First-principles data

- tetragonal Zr₃Rh₅Si₂ (space group P4/mbm, tetragonal): DFT (r2SCAN) formation energy -0.96 eV atom⁻¹
- antifluorite Rb₂Te: r²SCAN+rVV10 formation energy -1.19 eV atom⁻¹
- SrAu4In5 (space group C2/m): DFT (r2SCAN) formation energy -0.40 eV atom⁻¹
- Sr3Th2HfP6 (space group C2/m): r²SCAN+rVV10 formation energy -1.52 eV atom⁻¹
- orthorhombic Rb₂LiGaAs₂ (space group Ibam, orthorhombic): r²SCAN+rVV10 formation energy -0.70 eV atom⁻¹
- triclinic La₅C₂Cl₉ (space group P1̄, triclinic): DFT (r2SCAN) formation energy -2.30 eV atom⁻¹
- K2PdVSe4 (space group Fddd): r²SCAN+rVV10 formation energy -0.97 eV atom⁻¹
- tetragonal NbZnGa₂ (space group I4̄m2, tetragonal): DFT (r2SCAN) formation energy -0.27 eV atom⁻¹
- C12H14N2 (space group P21): r²SCAN+rVV10 formation energy -0.06 eV atom⁻¹
- cubic MoCr₃N (space group Pm3̄m, cubic): DFT (r2SCAN) formation energy -0.03 eV atom⁻¹
- cubic Ba₄NpTa₃O₁₂ (space group Im3̄m, cubic): r²SCAN+U formation energy -3.24 eV atom⁻¹
- Pa2U2Se7 (space group Imm2): DFT (r2SCAN) formation energy -1.65 eV atom⁻¹
- K2OsBr4Cl2 (space group C2/m): r²SCAN+rVV10 formation energy -1.20 eV atom⁻¹
- cubic MgIn₅S₈ (space group F4̄3m, cubic): DFT (r2SCAN) formation energy -0.86 eV atom⁻¹
- orthorhombic ScPt (space group Cmcm, orthorhombic): DFT (r2SCAN) formation energy -1.32 eV atom⁻¹ [measured: ScPt (phase not stated): formation enthalpy = -209.6 kJ/mol (298 K, high temperature calorimetry)]
- orthorhombic Rb₂MgH₄ (space group Pnma, orthorhombic): DFT (r2SCAN) formation energy -0.30 eV atom⁻¹
- orthorhombic CdNiPt₂O₆ (space group Cmmm, orthorhombic): r²SCAN+U formation energy -0.96 eV atom⁻¹
- tetragonal YMnSiN (space group P4/nmm, tetragonal): DFT (r2SCAN) formation energy -1.05 eV atom⁻¹
- Na6O(PO4)Cl (space group F-43m): DFT (r2SCAN) formation energy -2.07 eV atom⁻¹
- trigonal NiCrTeO₆ (space group P3̄1c, trigonal): r²SCAN+U formation energy -1.45 eV atom⁻¹
- orthorhombic TaVCoPt (space group Pmmm, orthorhombic): DFT (r2SCAN) formation energy -0.38 eV atom⁻¹
- burnsite (KCu₇CdO₂(SeO₃)₂Cl₉): r²SCAN+U formation energy -0.99 eV atom⁻¹
- monoclinic In₇Bi₅ (space group Cm, monoclinic): r²SCAN+rVV10 formation energy 0.04 eV atom⁻¹
- monoclinic K₂Li₂ThO₄ (space group C2/m, monoclinic): DFT (r2SCAN) formation energy -2.49 eV atom⁻¹
- YTiF7 (space group P21/c): DFT (r2SCAN) formation energy -4.05 eV atom⁻¹
- hexagonal Hf₃RhCu₂Al₃ (space group P6̄2m, hexagonal): DFT (r2SCAN) formation energy -0.62 eV atom⁻¹
- C5H3NO5 (space group C2/c): r²SCAN+rVV10 formation energy -0.42 eV atom⁻¹
- tetragonal La₂ScAl₂ (space group P4/mbm, tetragonal): DFT (r2SCAN) formation energy -0.30 eV atom⁻¹
- triclinic SmCuW₂O₈ (space group P1̄, triclinic): DFT (r2SCAN) formation energy -2.46 eV atom⁻¹
- monoclinic CsK₂CeCl₈ (space group P2/m, monoclinic): r²SCAN+rVV10 formation energy -2.16 eV atom⁻¹
- La3ScIn4 (space group P4/mmm): DFT (r2SCAN) formation energy -0.60 eV atom⁻¹
- tetragonal Sc₂TaRh₉ (space group P4/mmm, tetragonal): DFT (r2SCAN) formation energy -0.65 eV atom⁻¹